{"compound": "C30H32N2O2", "space_group": "#2", "system": "under 1 GPa", "method": "HSE06+D3(BJ)", "theoretical band gap [eV]": 1.39}
{"compound": "Mg3Y2Co2", "space_group": "Cmmm", "method": "DFT (LDA)", "theoretical band gap [eV]": 0.00}
{"compound": "La4Co4AlGa", "space_group": "#5", "method": "HSEsol", "theoretical band gap [eV]": 0.00}
{"compound": "ZrNbSe4", "space_group": "#10", "system": "uniaxially strained by -1.5% along [001]", "method": "DFT-HSE06", "theoretical band gap [eV]": 0.00}
{"compound": "lithium tantalate", "space_group": "#63", "method": "GLLB-SC", "theoretical band gap [eV]": 6.27, "lab value": "LiTaO3 (R3c): band gap 4.7 eV"}
{"compound": "C5H6N2O5", "space_group": "#2", "system": "under 1 GPa", "method": "r2SCAN+D3(BJ)", "theoretical band gap [eV]": 2.57}
{"compound": "PtSeBr", "space_group": "C2/m", "method": "r2SCAN+rVV10", "theoretical band gap [eV]": 1.37}
{"compound": "Ba4Cu2Au", "space_group": "#1", "system": "ordered P1 structure", "method": "r2SCAN+D4", "theoretical band gap [eV]": 0.00}
{"compound": "Ni2InSn3", "space_group": "#115", "method": "DFT-HSE06", "theoretical band gap [eV]": 0.00}
{"compound": "CsZnP", "space_group": "#187", "method": "DFT-PBEsol", "theoretical band gap [eV]": 0.77}
{"compound": "HfSn2PtS8", "space_group": "#10", "method": "HSE06+D3(BJ)", "theoretical band gap [eV]": 1.74}
{"compound": "4H-zinc sulfide", "system": "(11-20) in-plane biaxial strain of -0.5%", "method": "DFT-HSE06", "theoretical band gap [eV]": 3.39, "lab value": "unstrained ZnS (4H, P63mc): band gap 3.85 eV"}
{"compound": "Sr2Au10AlGa", "space_group": "#115", "system": "uniaxially strained by -3% along [001]", "method": "DFT (LDA)", "theoretical band gap [eV]": 0.00}
{"compound": "Mo2Si", "space_group": "#189", "system": "at the lattice parameters of Fe2Si", "method": "DFT-PBEsol", "theoretical band gap [eV]": 0.00}
{"compound": "Ge3SiC4", "space_group": "#6", "method": "DFT-HSE06", "theoretical band gap [eV]": 0.00}
{"compound": "Ba3SrNb2O9", "space_group": "P-3m1", "method": "MS-PBEl", "theoretical band gap [eV]": 3.30}
{"compound": "AlSc2CSn", "space_group": "#123", "method": "DFT-PBEsol", "theoretical band gap [eV]": 0.00}
{"compound": "Lu2TeS", "space_group": "R-3m", "method": "LDA (VWN)", "theoretical band gap [eV]": 0.00}
{"compound": "CsLaZnF6", "space_group": "#149", "method": "DFT-HSE06", "theoretical band gap [eV]": 7.47}
{"compound": "Nb4CrMoB4", "space_group": "P4/m", "system": "on the lattice of Nb4CrCuB4", "method": "DFT-HSE06", "theoretical band gap [eV]": 0.00}
{"compound": "C2H2N2S2", "space_group": "Pbca", "system": "at 4.5 GPa", "method": "HSE06+D3(BJ)", "remark": "doubtful: the cells may differ in a second way, such as a distortion that only some of them made, so their differences needn't come from the stated change", "theoretical band gap [eV]": 3.64}
{"compound": "yttrium(III) selenide", "space_group": "#164", "system": "under +0.75% shear between [1-100] and [0001]", "method": "GW (G₀W₀@PBEsol)", "theoretical band gap [eV]": 1.96}
{"compound": "TiPtTe4", "space_group": "#10", "system": "under 2 GPa", "method": "rev-vdW-DF2", "theoretical band gap [eV]": 0.00}
{"compound": "TiMoCo", "space_group": "#156", "system": "at the lattice parameters of WMoCo", "method": "DFT (LDA)", "theoretical band gap [eV]": 0.00}
{"compound": "Hf6Zn4InPb", "space_group": "I4/mmm", "method": "r2SCAN+rVV10+SOC", "theoretical band gap [eV]": 0.00}
{"compound": "As2SO2", "space_group": "P1", "system": "P1 order with 67% unlike pairs", "method": "mTASK", "theoretical band gap [eV]": 4.19}
{"compound": "ZrTi3B2", "space_group": "#2", "method": "DFT-HSE06", "theoretical band gap [eV]": 0.00}
{"compound": "C52H32N6", "space_group": "P-1", "system": "at 1 GPa", "method": "r2SCAN+D3(BJ)", "remark": "doubtful: the cell isn't fully relaxed", "theoretical band gap [eV]": 1.53}
{"compound": "bismuth tungstate", "space_group": "#41", "system": "(001) in-plane biaxial strain of -1.5%", "method": "r2SCANh", "theoretical band gap [eV]": 3.31}
{"compound": "LaYNi4Ga2", "space_group": "#187", "system": "(0001) in-plane biaxial strain of +3.6%", "method": "DFT-HSE06", "theoretical band gap [eV]": 0.00}
{"compound": "Pb2SnS2Te", "space_group": "#156", "method": "LC-ωPBE", "theoretical band gap [eV]": 4.17}
{"compound": "YTeF", "space_group": "#194", "method": "r2SCANh", "theoretical band gap [eV]": 1.33}